{"compound": "CdHfO3", "space_group": "Pnma", "method": "DFT (r2SCAN)", "formation energy from the elements [eV per atom]": -2.77}
{"compound": "RbPbCu2F8", "space_group": "No. 82", "method": "DFT (r2SCAN)", "formation energy from the elements [eV per atom]": -2.14}
{"compound": "MgZrCuAu", "space_group": "No. 216", "method": "DFT (r2SCAN)", "formation energy from the elements [eV per atom]": -0.42}
{"compound": "Cs2CoMnS4", "space_group": "Fddd", "method": "r2SCAN+rVV10", "formation energy from the elements [eV per atom]": -1.06}
{"compound": "CuPuBr6", "space_group": "No. 12", "method": "r2SCAN+U+rVV10", "formation energy from the elements [eV per atom]": -1.12}
{"compound": "SrRu4Sn6", "space_group": "I-42m", "method": "DFT (r2SCAN)", "formation energy from the elements [eV per atom]": -0.27}
{"compound": "Rb3K3SnI8", "space_group": "No. 166", "method": "r2SCAN+rVV10", "formation energy from the elements [eV per atom]": -1.46}
{"compound": "RbTlGeOS2", "space_group": "No. 12", "method": "r2SCAN+rVV10", "formation energy from the elements [eV per atom]": -1.12}
{"compound": "SrBi2PdO6", "space_group": "No. 146", "method": "DFT (r2SCAN)", "formation energy from the elements [eV per atom]": -1.35}
{"compound": "PdZrTe2", "space_group": "No. 14", "method": "r2SCAN+rVV10", "formation energy from the elements [eV per atom]": -0.86}
{"compound": "Mg4Ni2Ga3", "space_group": "No. 12", "method": "DFT (r2SCAN)", "formation energy from the elements [eV per atom]": -0.26}
{"compound": "KNbBr6", "space_group": "C2/c", "method": "r2SCAN+rVV10", "formation energy from the elements [eV per atom]": -1.26}
{"compound": "TiMnC", "space_group": "No. 189", "method": "DFT (r2SCAN)", "formation energy from the elements [eV per atom]": -0.42}
{"compound": "cubic Rb2GeF6", "space_group": "Fm-3m", "method": "DFT (r2SCAN)", "formation energy from the elements [eV per atom]": -3.00}
{"compound": "Ag3Bi3ZrSe8", "space_group": "R-3m", "method": "r2SCAN+rVV10", "formation energy from the elements [eV per atom]": -0.55}
{"compound": "NpOBr2", "space_group": "No. 8", "method": "r2SCAN+rVV10", "formation energy from the elements [eV per atom]": -2.39}